r2SCAN+rVV10+SOC predicts that the S_Mo defect in freestanding single-layer 2H-MoS2 at +4% biaxial strain (remark: such values missed their lab check) has a charge-state transition level (0/+) referenced to the VBM of -0.38 eV, a charge-state transition level (0/+) under the CBM of 1.26 eV, a (+1/0) charge transition level relative to the vacuum level of -6.28 eV, a charge-state transition level (-/0) referenced to the VBM of 0.99 eV, a charge-state transition level (-/0) under the CBM of -0.11 eV and a (0/-1) charge transition level relative to the vacuum level of -4.91 eV.
HSE predicts that Zn on Ge's site in free-standing monolayer GeS (puckered) (remark: the defect holds the carrier little better than the perfect sheet does; an unsure charge correction; such values missed their lab check) has a charge-state transition level (2-/-) referenced to the VBM of 2.71 eV, a charge-state transition level (2-/-) under the CBM of -0.26 eV and a (-1/-2) charge transition level relative to the vacuum level of -2.88 eV.
r2SCAN with HSE06 band edges gives a Ni_i center in rutile TiO2 (No. 136) (remark: a lower state may be missing; less sure for a partly filled d or f shell; the host's gap is unsure) a charge-state transition level (3+/4+) referenced to the VBM of 1.02 eV, a charge-state transition level (3+/4+) under the CBM of 2.35 eV, a charge-state transition level (2+/3+) referenced to the VBM of 1.61 eV, a charge-state transition level (2+/3+) under the CBM of 1.77 eV, a charge-state transition level (0/2+) referenced to the VBM of 3.05 eV and a charge-state transition level (0/2+) under the CBM of 0.33 eV.
HSE predicts that a Ta_i center in monoclinic As2Se3 (No. 12) (remark: a lower state may be missing; the guest may have taken a host atom's site; spin-orbit coupling matters here, and is left out; less sure for a partly filled d or f shell; this method missed its lab check) has a charge-state transition level (-/3+) referenced to the VBM of 0.79 eV and a charge-state transition level (-/3+) under the CBM of 0.23 eV.
DD-PBE0 on r2SCAN geometries predicts that Mo interstitial in a-GeSe2 (lowest-energy site per supercell, averaged over supercells) (remark: not checked against measurements; a learned potential made the glass; the guest binds to a flaw of the glass in some cells) has a charge-state transition level (+/2+) referenced to the VBM of 0.22 eV and a charge-state transition level (0/+) referenced to the VBM of 0.76 eV.
rev-vdW-DF2 predicts that Nb_B in free-standing monolayer h-BN (remark: the electrons may not be bound; such values missed their lab check) has a charge-state transition level (-/0) referenced to the VBM of 3.95 eV and a (0/-1) charge transition level relative to the vacuum level of -2.02 eV.
DD-r2SCAN gives an Ir_i center in alpha-Al2O3 (No. 167) (μ_tot(q = +3) = 0 μB, μ_tot(q = +2) = 1 μB, q = +2 in a metastable atomic configuration) (remark: the same atoms are lower as another defect) a charge-state transition level (2+/3+) referenced to the VBM of 5.56 eV and a charge-state transition level (2+/3+) under the CBM of 4.59 eV.
HSE gives a C_O center in cassiterite (SnO2) (remark: the host's gap may be too narrow) a charge-state transition level (3+/4+) referenced to the VBM of 2.05 eV and a charge-state transition level (3+/4+) under the CBM of 0.81 eV.
G0W0@r2SCAN + r2SCAN relaxation energies gives B on N's site in Si2ON2 (Cmc21) (remark: the host's gap may be too narrow; not converged with the cell's size; not checked against measurements) a charge-state transition level (-/0) referenced to the VBM of 3.77 eV and a charge-state transition level (2-/-) referenced to the VBM of 5.76 eV.
DD-RSH-CAM predicts that a Ba_Ge center in diamond-cubic Ge (remark: an unsure finite-size correction; not converged with the cell's size; spin-orbit coupling matters here, and is left out; a charge may not be stable; this method missed its lab check) has a charge-state transition level (-/0) referenced to the VBM of 0.28 eV and a charge-state transition level (-/0) under the CBM of 0.43 eV.
G0W0@r2SCAN + r2SCAN+rVV10 relaxation energies predicts that a Co_i center in 2H-WSe2 (remark: a lower state may be missing; less sure for a partly filled d or f shell; a charge may not be stable; a doubtful quasiparticle; not converged with the cell's size; not checked against measurements) has a charge-state transition level (-/0) referenced to the VBM of 0.93 eV.
dielectric-dependent range-separated hybrid r2SCAN gives Ta on Zr's site beside an adatom of H in free-standing monolayer 1T-ZrS2 (remark: depends on the cell's size; the same atoms are lower as another defect; such values missed their lab check) a charge-state transition level (-/0) referenced to the VBM of 2.51 eV, a charge-state transition level (-/0) under the CBM of 0.35 eV and a (0/-1) charge transition level relative to the vacuum level of -5.00 eV.
r2SCAN with HSE06 band edges predicts that a Co_i center in monoclinic ordered Ga0.125Al0.875N (No. 8) (alloy with ordered site occupancies) (remark: a lower state may be missing; less sure for a partly filled d or f shell; the host's gap may be too narrow) has a charge-state transition level (+/2+) referenced to the VBM of 1.32 eV, a charge-state transition level (+/2+) under the CBM of 3.91 eV, a charge-state transition level (0/+) referenced to the VBM of 3.80 eV, a charge-state transition level (0/+) under the CBM of 1.43 eV, a charge-state transition level (-/0) referenced to the VBM of 4.29 eV and a charge-state transition level (-/0) under the CBM of 0.94 eV.
r2SCAN with HSE06 band edges gives Ta on Si's site in diamond cubic Si (Fd-3m) (remark: spin-orbit coupling matters here, and is left out; less sure for a partly filled d or f shell) a charge-state transition level (0/+) referenced to the VBM of 0.35 eV, a charge-state transition level (0/+) under the CBM of 0.79 eV, a charge-state transition level (-/0) referenced to the VBM of 0.85 eV and a charge-state transition level (-/0) under the CBM of 0.29 eV. As measured, Si (Fd-3m) has a defect level above the valence band of 0.58 eV (for Ta, donor), a defect level below the conduction band of 0.58 eV (for Ta, donor) and a defect level below the conduction band of 0.22 eV (for Ta, acceptor).
HISS gives a C_O center in α-quartz SiO2 (No. 154) (μ_tot(q = +1) = 1 μB, μ_tot(q = 0) = 2 μB, q = +1 in a metastable atomic configuration) (remark: one charge is never the lowest (negative U); this method missed its lab check) a charge-state transition level (0/+) referenced to the VBM of 1.97 eV and a charge-state transition level (0/+) under the CBM of 7.00 eV.
HSEsol gives Ti on Ga's site in wurtzite GaN (P63mc) (in its lowest form at each charge) (remark: not checked against measurements) a charge-state transition level (0/+) referenced to the VBM of 3.03 eV, a dε(+1/0)/dP, referenced to the VBM of 10 meV/GPa and a d(E_C − E_T)/dp, +1/0 level of 27 meV/GPa.
HSE predicts that a single Pd atom adsorbed on free-standing pentagonal PdSe2 monolayer (remark: such values missed their lab check) has a charge-state transition level (0/+) referenced to the VBM of 0.22 eV, a charge-state transition level (0/+) under the CBM of 2.00 eV, a (+1/0) charge transition level relative to the vacuum level of -5.76 eV, a charge-state transition level (-/0) referenced to the VBM of 1.86 eV, a charge-state transition level (-/0) under the CBM of 0.36 eV and a (0/-1) charge transition level relative to the vacuum level of -4.12 eV.
r2SCAN with HSE06 band edges predicts that an Au_i center in rock-salt MgO (remark: a lower state may be missing; spin-orbit coupling matters here, and is left out; less sure for a partly filled d or f shell; a charge may not be stable; the host's gap may be too narrow) has a charge-state transition level (0/+) referenced to the VBM of 5.18 eV, a charge-state transition level (0/+) under the CBM of 1.35 eV, a charge-state transition level (-/0) referenced to the VBM of 5.24 eV and a charge-state transition level (-/0) under the CBM of 1.30 eV.
DD-RSH-CAM + a hydrogenic model with r2SCAN's band mass predicts that a K_i center in monoclinic Ga2O3 (remark: a lower state may be missing; the host's gap may be too wide; this method missed its lab check) has a charge-state transition level (0/+) referenced to the VBM of 5.71 eV and a charge-state transition level (0/+) under the CBM of 0.03 eV.
HSE predicts that the B_Si-O_i associate in 4H-SiC (No. 186) (lowest-energy configuration for each charge state) (remark: not checked against measurements) has a charge-state transition level (-/0) referenced to the VBM of 0.99 eV, a dε(0/-1)/dP, referenced to the VBM of -15 meV/GPa and a d(E_C − E_T)/dp, 0/-1 level of 18 meV/GPa.
HSE gives the P_Si-H_i associate in beta-Si3N4 (N↑ − N↓ equivalent to 1 μB at q = -1 and 0 μB at q = -2) (remark: it has rearranged away from the named sites; one charge is never the lowest (negative U)) a charge-state transition level (2-/-) referenced to the VBM of 4.12 eV and a charge-state transition level (2-/-) under the CBM of 1.65 eV.
r²SCAN gives Cu on C's site in C (Fd-3m) (in its lowest form at each charge) a charge-state transition level (-/0) referenced to the VBM of 2.28 eV, a dε(0/-1)/dP, referenced to the VBM of 2 meV/GPa and a d(E_C − E_T)/dp, 0/-1 level of 3 meV/GPa.
HSE gives Hf_W in free-standing monolayer 2H-WS2 (remark: depends on the cell's size; such values missed their lab check) a charge-state transition level (0/+) referenced to the VBM of -0.09 eV, a charge-state transition level (0/+) under the CBM of 2.45 eV and a (+1/0) charge transition level relative to the vacuum level of -6.20 eV.
DD-RSH-CAM gives a W_i center in α-quartz GeO2 (No. 152) (remark: a lower state may be missing; spin-orbit coupling matters here, and is left out; less sure for a partly filled d or f shell; the carriers may be the host's own; a charge may not be stable; the host's gap may be too wide; this method missed its lab check) a charge-state transition level (4+/5+) referenced to the VBM of 2.88 eV and a charge-state transition level (4+/5+) under the CBM of 5.79 eV.